Simulation summary

Task: estimate the harmonic transition-state theory on r²SCAN+rVV10//rev-vdW-DF2 result for the reaction Cu(Me-amd)* → Cu* + Me-amd* on Al-terminated θ-CuAl2(001) (Me-amd: N,N'-dimethylacetamidinate) (remark: the same calculation in rev-vdW-DF2 missed its lab check on barriers; the surface itself rearranges; no saddle, as the path falls straight to the products).
Answer: log10 of the backward rate constant in s⁻¹ (300 °C, per site at unit coverages) 5.0

Task: estimate the LDA result for wurtzite GaN with In on 50% of the cation sites (stress-free, one quasi-random Ga24In24N48 cell) (remark: not checked against measurements).
Answer: static permittivity perpendicular to c (at fixed strain) 11.82 and static permittivity along c (at fixed strain) 13.03

Q: What does CCSD(T)//ωB97X-D3(BJ) give for the gas-phase ion-pair formation e⁻ + BMeF → BMe⁺ + F⁻ + e⁻ (remark: not checked against measurements)?
A: The thermochemical threshold energy at 0 K is 11.37 eV.

Q: What does ωB97X-D3(BJ) give for gaseous GaH(NMe2) (name: (dimethylamido)hydridogallium)?
A: The zero-point energy is 2.401 eV.

Q: What does r²SCAN+rVV10//rev-vdW-DF2 give for the reaction CH3CH2CH2* → CH3CH2CH* + H* on Ru(10-11) (remark: not checked against measurements)?
A: The reaction energy (each species adsorbed separately) is -0.51 eV.

Q: What does r2SCAN give for a B–F defect pair (B$_\text{C}$–F$_\text{i}$) in 4H-SiC [P6$_{3}$mc, No. 186] (4H polytype, charge 0, Cs symmetry, local vibrational mode: the highest of 2, shared by the defect's B and F) (remark: may lie within the host's longitudinal optical band)?
A: The harmonic wavenumber is 1002 cm-1 and the harmonic wavenumber (¹⁰B in place of ¹¹B at the defect's B) is 1022 cm-1.

Q: What does r²SCAN ΔSCF on r²SCAN+rVV10 geometries give for a surface Ru atom (bonded to 6 Al and 4 Ru, and to In of the adsorbate; level with the adsorbate-free surface's top heavy atom; one of 2 alike) beside reacted InMe3 (split into CH3In (on Al and Ru) and 2 × CH3 (on Al and Ru)) on RuAl(110) (clean surface) (areal coverage of 1.00 per square nanometer) (remark: its lab check passed, but had no case like this; other products may be lower)?
A: The core-level Ru 3d5/2 binding-energy shift (relative to the substrate's own line) is -0.02 eV, the initial-state part of the Ru 3d5/2 shift (relative to the substrate's own line) is 0.04 eV and the final-state (screening) part of the Ru 3d5/2 shift (relative to the substrate's own line) is -0.06 eV.

Q: What does r²SCAN with a full core hole give for an O atom (neighbours In at 2.07 Å (which has 6 O), In at 2.23 Å (6 O), In at 2.34 Å (6 O), In at 2.60 Å (6 O)) in indium gallium oxide (amorphous, 3 In per 1 Ga) (pristine, quenched model 2, 1 eV broadening, energies calibrated against the measured ZnO peak) (remark: not checked against measurements; a learned potential made the glass)?
A: The peak cross-section of the O K-edge absorption (1st of 2 peaks) is 1.00 Mb and the peak cross-section of the O K-edge absorption (2nd of 2 peaks) is 0.82 Mb.